{"formula": "largely disordered CaRe on amorphous HfO₂, interfacial oxygen 7 nm⁻²", "xc": "r2SCAN with HSE06 band edges", "remark": "a learned potential made the glass; doubtful", "hole barrier [eV]": 4.474}
{"formula": "Ir₃Sb on amorphous ZrO₂", "xc": "r2SCAN with HSE06 band edges", "remark": "a learned potential made the glass; doubtful", "hole barrier [eV]": 3.139}
{"formula": "La₃Ru on amorphous HfO₂", "xc": "r2SCAN with HSE06 band edges", "remark": "a learned potential made the glass; doubtful", "hole barrier [eV]": 4.616}
{"formula": "amorphous ZrO₁.₄₅N₀.₃₆/GaN interface", "xc": "r2SCAN with hybrid band edges", "remark": "a learned potential made the glass", "hole barrier [eV]": 0.199}
{"formula": "amorphous HfZnO3 on GaN", "xc": "r2SCAN with hybrid band edges", "remark": "a learned potential made the glass", "hole barrier [eV]": 0.839}
{"formula": "largely disordered Ni₃Hf on amorphous HfSiO₄, interfacial oxygen 7 nm⁻²", "xc": "r2SCAN with HSE06 band edges", "remark": "a learned potential made the glass; doubtful", "hole barrier [eV]": 4.139}
{"formula": "crystalline OsTa on amorphous Al2O3 with 2 O/nm² between them", "xc": "r2SCAN with HSE06 band edges", "remark": "a learned potential made the glass; doubtful", "hole barrier [eV]": 3.891}
{"formula": "crystalline Nb₃HfC₄ on amorphous Al₂O₃, interfacial oxygen 7 nm⁻²", "xc": "r2SCAN with HSE06 band edges", "remark": "a learned potential made the glass; doubtful", "hole barrier [eV]": 3.735}
{"formula": "largely disordered HfLu on amorphous HfO₂", "xc": "r2SCAN with HSE06 band edges", "remark": "a learned potential made the glass; doubtful", "hole barrier [eV]": 4.56}
{"formula": "Ir₃Ta on amorphous HfO₂", "xc": "r2SCAN with HSE06 band edges", "remark": "a learned potential made the glass; doubtful", "hole barrier [eV]": 3.476}
{"formula": "epitaxial BaSrO (Ba content 75%)/Si(001) interface, with 0 added O atoms", "xc": "r2SCAN with HSE06 band edges", "remark": "this method failed its lab check", "hole barrier [eV]": 1.95, "photoemission threshold [eV]": 1.47}
{"formula": "crystalline Ta₃HfC₄ on amorphous Al₂O₃, interfacial oxygen 2 nm⁻²", "xc": "r2SCAN with HSE06 band edges", "remark": "a learned potential made the glass; doubtful", "hole barrier [eV]": 3.42}
{"formula": "AlNi on amorphous Al2O3", "xc": "r2SCAN with HSE06 band edges", "remark": "a learned potential made the glass; doubtful", "hole barrier [eV]": 4.553}
{"formula": "crystalline Pt on amorphous Al2O3", "xc": "r2SCAN with HSE06 band edges", "remark": "a learned potential made the glass; doubtful", "hole barrier [eV]": 2.72}
{"formula": "Ru₃Zn on amorphous SiO₂", "xc": "r2SCAN with HSE06 band edges", "remark": "a learned potential made the glass; doubtful", "hole barrier [eV]": 5.118}
{"formula": "Mo₃Be on amorphous SiO₂", "xc": "r2SCAN with HSE06 band edges", "remark": "a learned potential made the glass; doubtful", "hole barrier [eV]": 5.142}